{"compound": "3C-SiC", "space_group": "F-43m", "system": "interstitial Si, 3C polytype, charge +2, spin 1, about C3v symmetry, nucleus: Si with 4 C at 1.81 to 2.00 Å and 1 Si at 2.40 Å, 2.4 Å from the atom with the most spin, mean of 3 alike", "method": "r2SCAN on HSE06 geometries", "remark": "the ground state is unsure; the cell is far too small for this state; the isotropic part lacks core polarization", "isotropic ²⁹Si hyperfine coupling a [MHz]": -6.85, "axial ²⁹Si hyperfine coupling b (A∥ = a + 2b) [MHz]": -1.87}
{"compound": "Si", "system": "Se substitutional paired with a Te substitutional, charge +1, spin 1/2, about C3v symmetry, nucleus: Si with 4 Si at 2.35 to 2.36 Å, 3.87 Å from the atom with the most spin, mean of 3 alike", "method": "DD-PBE0 on HSE06 geometries", "remark": "probably depends on the cell's size; sensitive to the k-mesh; the isotropic part lacks core polarization", "isotropic ²⁹Si hyperfine coupling a [MHz]": -13.9, "axial ²⁹Si hyperfine coupling b (A∥ = a + 2b) [MHz]": -0.64}
{"compound": "zinc blende SiGe", "system": "Mn dopant on a Si site, an ordered alloy, charge 0, spin 3/2, about C3v symmetry, nucleus: Si with 4 Ge at 2.37 to 2.40 Å, 4.01 Å from the atom with the most spin, mean of 3 alike", "method": "DD-PBE0 on HSE06 geometries", "remark": "may be spin-contaminated; sensitive to the k-mesh; the isotropic part lacks core polarization", "isotropic ²⁹Si hyperfine coupling a [MHz]": -8.39, "axial ²⁹Si hyperfine coupling b (A∥ = a + 2b) [MHz]": -0.90}
{"compound": "α-quartz SiO2", "system": "Ga dopant on a Si site paired with a K interstitial defect, charge +1, spin 1/2, about C1 symmetry, nucleus: Si with 4 O at 1.59 to 1.63 Å, 3.89 Å from the atom with the most spin", "method": "r2SCAN on HSE06 geometries", "remark": "HSE06, which gave the structure, may spread the hole too far; the isotropic part lacks core polarization", "isotropic ²⁹Si hyperfine coupling a [MHz]": 3.73, "axial ²⁹Si hyperfine coupling b (A∥ = a + 2b) [MHz]": -0.48}
{"compound": "β-Si3N4", "space_group": "P63/m", "system": "interstitial Ag, charge -2, spin 1/2, about Cs symmetry, nucleus: Si with 4 N at 1.80 to 1.92 Å and 1 Si at 2.37 Å, with the most spin, mean of 2 alike", "method": "PBEsol on HSE06 geometries", "remark": "this charge is never the stable one; the isotropic part lacks core polarization", "isotropic ²⁹Si hyperfine coupling a [MHz]": -163, "axial ²⁹Si hyperfine coupling b (A∥ = a + 2b) [MHz]": -20.2}
{"compound": "ferroelectric orthorhombic HfO2", "system": "Si dopant on a Hf site paired with a Ti dopant on a Hf site, charge -3, spin 3/2, about C1 symmetry, nucleus: Si with 3 O at 1.67 to 1.70 Å, part of the defect, 3.24 Å from the atom with the most spin", "method": "DD-PBE0 on HSE06 geometries", "remark": "a state with opposed spins is lower; the ground state is unsure; the electron may be partly the host's own; the isotropic part lacks core polarization", "isotropic ²⁹Si hyperfine coupling a [MHz]": -537, "axial ²⁹Si hyperfine coupling b (A∥ = a + 2b) [MHz]": -19.9}
{"compound": "zircon-type HfSiO4", "system": "Cu dopant on a Hf site, charge -2, spin 1/2, about C2v symmetry, nucleus: Si with 4 O at 1.61 to 1.64 Å, 3.58 Å from the atom with the most spin, mean of 2 alike", "method": "PBEsol on HSE06 geometries", "remark": "the isotropic part lacks core polarization", "isotropic ²⁹Si hyperfine coupling a [MHz]": -8.01, "axial ²⁹Si hyperfine coupling b (A∥ = a + 2b) [MHz]": -1.21}